LAK on r²SCAN geometries gives an O atom (bonded to 3 In at 2.07 to 2.17 Å) in amorphous In-Ga-Zn oxide (In:Ga:Zn = 2:1:1) (defect-free, quenched sample 2) (remark: such values missed their lab check; a learned potential made the glass) a ¹⁷O quadrupolar coupling constant C_Q of 3.69 MHz.
scalar-relativistic CCSD(T) gives a neutral Mg atom interacting with a neutral Sr atom in vacuum (lowest-energy state found, with respect to the isolated atoms) (remark: not checked against measurements) an interaction potential at an internuclear distance of 0.25 Å of 5414.3 eV, an interaction potential at an internuclear distance of 0.3 Å of 3534.2 eV, an interaction potential at an internuclear distance of 0.35 Å of 2412.9 eV, an interaction potential at an internuclear distance of 0.4 Å of 1720.1 eV, an interaction potential at an internuclear distance of 0.45 Å of 1271.8 eV and an interaction potential at an internuclear distance of 0.5 Å of 960.4 eV.
r2SCAN predicts that diffusion of the Ni self-interstitial along the Σ5 (310)[001] symmetric tilt grain boundary in CsCl-type NiAl (remark: not checked against measurements) has a migration energy barrier in the [001] direction of 1.31 eV.
r²SCAN+rVV10 with PBEsol's Born charges and ε∞ gives rutile-structured TiO₂ with 2 dysprosium substituted for titanium and 1 missing oxygen atom per 12 formula units (most stable configuration found, fully relaxed cell, P1 symmetry, parent rutile axes a ≤ b, monodomain response at 0 K and fixed strain) (remark: this method missed its lab check; the rutile cell is partly reconstructed; the rutile cell can't hold a distortion that may lower it; functionals disagree over twofold along one direction; the cell is polar, so this may be a frozen ferroelectric's response; undoped rutile TiO2 comes out much too soft) a mean static dielectric constant ε0 of 46.2, an a-axis static dielectric constant of 39.8, a static dielectric tensor component εbb of 45.5 and a static k value in the c direction of 53.5.
r²SCAN+rVV10 predicts that a single Rh adatom at a B-type step on Rh(111) with Al in every other edge site (remark: this method missed its lab check on metal adatoms; the adatom is metastable, as it's lower once it enters or rearranges the surface; the slab's magnetism may be an artefact; the added element's arrangement is assumed) has an adsorption energy of the adatom attached to the step from the lower terrace, free-atom reference (negative = bound) of -5.103 eV.
r2SCAN gives cubic SiC (3C, F-43m) doped with 7.6×10²⁰ cm⁻³ Ga (1.56% of the Si sites) (neutral dopants in a periodic supercell, undoped r2SCAN lattice parameters, without SOC) (remark: the same calculation in HSE06 missed its lab check) a theoretical energy gap change of the dopant-free host with an equal number of holes in a homogeneous neutralizing background of 0.019 eV, an optical effective mass m*_opt of the dopant-free host with as many holes and a uniform neutralizing background of 0.690 m_0 and a ħω_p (unscreened, undoped host with jellium background, equal hole density) of 1.23 eV.
r²SCAN+rVV10 predicts that the reaction AlI* + F* + SiI4(g) → AlI2* + SiFI3(g) at a top Al atom (originally bonded to 5 F) on AlF₃ (amorphous) (lateral cell area of 1.39 nm²) (remark: not checked against measurements; one site of one small amorphous model) has a reaction energy of ligand uptake of 0.13 eV.
r²SCAN+rVV10 predicts that a Br atom (bonded to Al, and to 2 Cu of the surface) of intact adsorbed AlBr3 on adsorbate-free Cu (111) facet (θ = 1.14 nm⁻²) has a d_Br-Al of 2.46 Å, a smallest r(Br–Cu) to a substrate atom of 2.72 Å, a maximum bond length r_max(Br–Cu_surf) of 2.86 Å and a height relative to the topmost heavy atom of the surface before adsorption of 2.4 Å.
harmonic transition-state theory on r²SCAN+rVV10//rev-vdW-DF2 gives SiH₂Cl* -> SiHCl* + H* on δ-Ni₂Si(100) with Ni termination, in the b < a < c setting (remark: the same calculation in rev-vdW-DF2 missed its lab check on barriers) a log10 of the rate constant of the forward reaction in s⁻¹ at 200 °C of 10.1, a log10 of the rate constant of the forward reaction in s⁻¹ at 300 °C of 10.8, a log10 of the rate constant of the forward reaction in s⁻¹ at 400 °C of 11.3 and a log10(k_rev/s⁻¹) at 300 °C, per site at unit coverages of 13.1.
r²SCAN+rVV10 + harmonic transition-state theory on rescaled rev-vdW-DF2 geometries and vibrations predicts that O penetration into CoSi(100) (Co/Si termination) (O areal density 1.3 nm⁻², from the energetically preferred site in the top 2.15 Å to that 2.15–4.3 Å below the surface) (remark: not checked against measurements; the slab may have a lower magnetic state; a lower route may have been missed) has a base-10 logarithm of the rate constant in s⁻¹ at 200 °C of -4.0, a base-10 logarithm of the rate constant in s⁻¹ at 300 °C of -1.0 and a base-10 logarithm of the rate constant in s⁻¹ at 400 °C of 1.1.
HSE06 gives oxygen vacancy (V_O) close to the interface between amorphous SiO₂ and amorphous InGaZnO₄ (mixed In/Si/Zn coordination (1/1/1), 0.7 Å inside a-InGaZnO₄ from interface 2) (remark: one site in one model; one charge is only metastable; the glass itself may hold the carrier; a lower structure may be missing; this method missed its lab check; includes rebonding) a mass-weighted displacement ΔQ between charge states +2 and 0 of 15.8 amu^½ Å.
r²SCAN-D4//ωB97X-D3(BJ) predicts that dissociative ionization of gaseous CF₃SO₃H by electron impact to give SO₂(OH) + CF₃⁺ + 2 e⁻ (parent molecule: trifluoromethanesulfonic acid) (remark: not checked against measurements) has a 0 K thermochemical limit for the reaction of 11.71 eV.
PBEsol + transition-state theory with r²SCAN vibrations gives Ni-Al divacancy in Ni₂Al₃ (No. 164) (remark: the same calculation in r2SCAN missed its lab check on diffusion in compounds; a lower path may exist) a log10 D_defect (cm²/s) at 300 °C, in-plane (⊥ c) of -13.9.
TASK on r²SCAN geometries gives tetragonal SnO₂ (P42/mnm) with 4.17% of the Sn atoms replaced by Bi (1.1×10²¹ cm⁻³) (neutral dopants in a periodic supercell, undoped r2SCAN lattice parameters, without SOC) (remark: not checked against measurements; its carriers are neither clearly free nor bound) a theoretical mean energy of the majority-spin Bi s level in the gap (above the valence band edge) of 1.61 eV, a theoretical bottom of the majority-spin Bi s level in the gap (above the valence band edge) of 1.40 eV, a theoretical top of the majority-spin Bi s level in the gap (above the valence band edge) of 1.68 eV, a filling of the majority-spin Bi s level in the gap of 100 % and a share on Bi of the majority-spin Bi s level in the gap of 32 %.
rev-vdW-DF2//r²SCAN+rVV10 predicts that the reaction Si3H8(g) + H* → Si2H5* + SiH4(g) (exchange with a surface group; the molecule's Si atom gives one of its own H atoms to the leaving group, and takes the surface's) at a surface Ge atom next to Si on hydrogen-passivated silicon (001) surface with 2×1 periodicity (2.36 nm² slab cell) (remark: not checked against measurements) has a ΔE‡ (from the adsorbed state) of 1.70 eV, a transition state energy with respect to the isolated reactants of 1.26 eV, an Ea,rev (from adsorbed products) of 1.99 eV and an overall activation energy, largest rise from any state to a later one, with desorption included of 1.70 eV.
LC-ωPBE-D3(BJ)/SMD//B3LYP-D4 with no outer waters predicts that the aqueous conversion of [Sr(C4H4O6)(H2O)7] (capped square antiprismatic, singlet, ligand bound by 2 carboxyl O, protonated at alcohol O ×2) to [Sr(C4H4O6)(H2O)6] (dodecahedral, singlet, ligand bound by 2 carboxyl O, protonated at alcohol O ×2) (balanced by liquid water; ligand, in any protonation state: L-tartrate) (remark: not checked against measurements) has a standard ΔG at 25 °C of -16.3 kJ/mol.
ωB97X-D3(BJ) gives the gas-phase abstraction Co(tmeda)Cl2 + CH3 → Co(tmeda)Cl + CH3Cl (tmeda: tetramethylethylenediamine) a Hirshfeld charge of Co in the first product of -0.02 e, a C-Cl distance (new bond, second product) of 1.77 Å, a Mayer bond order of the new C-Cl bond in the second product of 0.97 and a Hirshfeld partial charge q(C) in the second product of -0.08 e.
r²SCAN+rVV10 predicts that MoO2Cl2 adsorbed on a full inhibitor layer of ethanol (bound by EtOH → C2H5O* + ½ H2; 5.9 per nm²) on bare Mo(110) (1.54 nm² cell) (remark: not checked against measurements; it binds more strongly between the inhibitors; the adsorbed precursor is ionized, so this holds only at about one per cell) has an adsorption energy of the intact molecule, negative when bound of -1.24 eV.
RPBE predicts that the Y adatom on Al-terminated D019 Al3Y(10-11) (ideal cut, lowest-energy termination) (remark: not checked against measurements; its lowest form is Y on Al's site plus Al adatom; this ideal face wouldn't be stable in equilibrium) has an effective formation energy (stoichiometric bulk reference, 300 °C) of 1.26 eV.
HSE06 on r²SCAN geometries gives an O atom (bonded to 3 Ga at 1.86 to 1.95 Å) (the 2nd highest in coupling of 3 such) in amorphous Ga2O3 (defect-free, quenched sample 1) (remark: such values missed their lab check; a learned potential made the glass) a ¹⁷O quadrupolar coupling constant C_Q of 5.98 MHz.
PBEsol gives anatase TiO₂:In,F (1 In replacing Ti, 1 F replacing O, 8-formula-unit cell) (lowest arrangement found, stress-free, space group Cmm2) (remark: not checked against measurements) a lowest optical phonon frequency at q = 0 (24-atom cell, no non-analytic correction) of 58 1/cm and a Gamma-point frequency of the top optical branch (24-atom cell, nonanalytic term omitted) of 819 1/cm.
r²SCAN-D4/SMD//B3LYP-D4 with 12 explicit outer waters gives the solution-phase equilibrium SO₄²⁻ + [Ni(H₂O)₆]²⁺ ⇌ [Ni(SO₄)(H₂O)₅]⁰ + H₂O (solvent: water) (ligand, in any protonation state: sulfate) (remark: the same calculation in ωB97M-V/SMD missed its lab check; the method's mean absolute error on like measurements is 1.9 log units) a log K for binding at 25 °C of 5.0.
HSE06 ΔSCF on r²SCAN geometries predicts that amorphous InGaZnO₄ quenched at 3 K/ps (defect-free, melt-quenched sample 7) (remark: such values missed their lab check; a learned potential made the glass) has a change in the site-averaged binding-energy spacing ΔEB(O 1s − In 3d) on going from crystalline In₂O₃ to the sample of 0.12 eV, a change in mean [BE(O 1s) − BE(Ga 2p)] vs. crystalline β-Ga₂O₃ of -0.18 eV and a change in the site-averaged binding-energy spacing ΔEB(O 1s − Zn 2p) on going from crystalline ZnO to the sample of -0.20 eV.
B2GP-PLYP-D3(BJ)//ωB97X-D3(BJ) gives gaseous IrMe(CO)4 (name: tetracarbonyl(methyl)iridium) (remark: not checked against measurements) a vertical IP of 9.02 eV, an adiabatic ionization potential of 8.11 eV, an adiabatic electron affinity of 0.48 eV and an anion VDE of 1.63 eV.
rev-vdW-DF2 on r²SCAN+rVV10 geometries gives the reaction Si-N + HF → Si-F + H-N of one molecule with one Si-N bond in a-SiCN:H with 21 at.% H (modeled as Si₄₆N₃₂C₂₆H₂₈) (one representative 1.73 Å bond, attacked Si coordinated by 2 N and 2 C, leaving N by 3 Si at 121° and 122° to that bond) (remark: the same calculation in r2SCAN+rVV10 missed its lab check on reaction energies; the glass is a bond-switching model; this glass's gap and easiest reactions may be those of defects; the attacked bond doesn't fully break) a net reaction energy E_rxn (reference: molecule in vacuum and empty glass matrix, negative values favorable) of 0.82 eV.
HSE06 predicts that interstitial Ni in GeAsSe (Pnna) (with the pure elements as reservoirs) (remark: a lower state may be missing; a hybrid suits this metal reservoir poorly; not checked against measurements) has a defect formation energy E^f for a mid-gap Fermi level of 0.32 eV, a favored charge state for the Fermi level at the gap center of 1 e, a defect formation energy of the +2 charge state for EF at the valence band edge of -1.03 eV, a defect formation energy of the +1 charge state for EF at the valence band edge of -0.83 eV and a defect formation energy of the 0 charge state for EF at the valence band edge of 0.65 eV.
LDA gives wurtzite AlN with 33.3% Sc on the cation sublattice (single-domain (0001) epitaxial film, -1% biaxial strain, alloy modeled by one Al₃₂Sc₁₆N₄₈ SQS) (remark: not checked against measurements) an e33 of 2.43 C/m2, an e31 of -0.82 C/m2, an e15 of -0.33 C/m2 and an effective e31 of a clamped film of -2.45 C/m2.
r²SCAN-D4/SMD//B3LYP-D4 gives the aqueous cleavage of the Si-O bond of Si(CH2Cl)(OH)2-OSiH3 (a cluster model of a low-k film or a silane's monolayer) by HF with H3O⁺ (3 more waters included explicitly, 1 mol dm⁻³ etchant with its components already associated, proceeds associatively) (remark: this method missed its lab check; the vibrations don't confirm a saddle) a G(TS4) − G(separated reactants) for Si-O cleavage at 25 °C of 47.8 kJ/mol.
PBE0-D3(BJ)//ωB97X-D3(BJ) predicts that the gas-phase dissociative ionization e⁻ + Mo(CO)4(NH3) → Mo(CO)3(NH3) + CO⁺ + 2 e⁻ (remark: not checked against measurements) has a 0 K thermochemical limit for the reaction of 15.64 eV.
B2GP-PLYP-D3(BJ)//ωB97X-D3(BJ) predicts that gas-phase RhCl₂⁺ production via e⁻ + RhCl₂(NH₂) → RhCl₂⁺ + NH₂ + 2e⁻ (remark: not checked against measurements; a ground state's spin is unsure) has a 0 K thermochemical limit for the reaction of 12.38 eV.
HSE06 predicts that a substitutional chromium impurity (CrSi) in diamond cubic Si (net magnetization 2 μB (q = 0), 3 μB (q = -1)) (remark: may be a broken-symmetry spin state; such barriers missed their lab check, and real ones can be far lower) has a Marcus barrier height for electron trapping at the defect with charge 0 of 0.02 eV and a nonradiative hole capture barrier in the Marcus approximation, charge state -1 before capture of 0.89 eV.
DLPNO-CCSD(T)/CBS//B3LYP-D4 plus ωB97M-V/SMD solvation with no outer waters and a literature proton hydration energy predicts that the acid dissociation equilibrium [Co(NH₃)₄(H₂O)₂]³⁺ ⇌ [Co(NH₃)₄(OH)(H₂O)]²⁺ + H⁺ in water (remark: the same calculation in ωB97M-V/SMD missed its lab check; the method's mean absolute error on like measurements is 4.4 log units) has an acidity constant pK_a at 25 °C of 0.4.